{"compound": "monoclinic Ga2O3", "system": "Zr incorporated on the Ga sublattice (Zr_Ga), charge state +1, at the Ga site coordinated by 6 O at 1.94–2.07 Å", "method": "r2SCAN", "remark": "such values missed their lab check, which had only other elements", "initial-state Ga 2p core-level binding-energy shift relative to the perfect crystal, averaged over 2 atoms 3.1 Å from the defect center [eV]": 0.47, "initial-state Ga 2p core-level binding-energy shift relative to the perfect crystal, averaged over 2 atoms 3.2 Å from the defect center [eV]": 0.40, "initial-state Ga 2p core-level binding-energy shift relative to the perfect crystal, averaged over 2 atoms 3.3 Å from the defect center [eV]": 0.50, "initial-state Ga 2p ΔBE referenced to the defect-free host (1 atom, distance to defect center 3.4 Å, algebraic minimum over 2 nonequivalent sites at that distance) [eV]": 0.35, "initial-state Ga 2p core-level binding energy shift relative to the pristine crystal for an atom 3.4 Å from the defect center (higher value of 2 inequivalent site types at that distance) [eV]": 0.42}
{"compound": "hexagonal GaN", "system": "interstitial Ga complexed with As incorporated on the N sublattice (Ga_i–As_N), q = +3", "method": "r2SCAN", "remark": "such values missed their lab check, which had only other elements", "initial-state Ga 2p core-level binding-energy shift relative to the perfect crystal, averaged over 2 atoms 3.6 Å from the defect center [eV]": 1.54}